DFT results

Q: What does r2SCAN ΔSCF on r2SCAN+rVV10 geometries give for a C atom (bonded to 3 H and N; C-N 1.45 Å; one of 2 alike) of intact adsorbed Ta(NMe2)5 on pristine CoSi2(111) terminated by a complete Si–Co–Si triple layer (coverage 0.91 per nm²) (remark: not checked against measurements; at best metastable, as a reacted form is lower)?
A: The initial-state part of the C 1s shift (relative to C bonded to 3 H and N in gaseous Ta(NMe2)5, after adding the adsorbate-free surface's work function) is 2.30 eV.

Q: What does r2SCAN ΔSCF on r2SCAN+rVV10 geometries give for a C atom (in C4H10NSi; bonded to 3 H and N; one of 2 alike) of reacted SiMe2(NMe2)2 (split into C4H10NSi (on Ti), 2 × H (on Ti) and C2H6N (on Ti)) on bare Ti(0001) (coverage 0.84 per nm²) (remark: not checked against measurements; other products may be lower)?
A: The initial-state part of the C 1s shift (relative to C bonded to 3 H and N in gaseous SiMe2(NMe2)2, after adding the adsorbate-free surface's work function) is 1.43 eV.